DFT results

Neutral antisite Cu on the Zr sublattice in SnCuZr (P31m, No. 157) (27-atom cell, from the pure elements) was studied in DFT-PBEsol, where its defect formation energy equals 1.42 eV.
Within DFT-r2SCAN, Cl substituting for N in CaRhN (P4/mmm) (1 in 8) (remark: doubtful: two programs disagree under PBEsol) is found to have a ΔE_sub of 0.79 eV.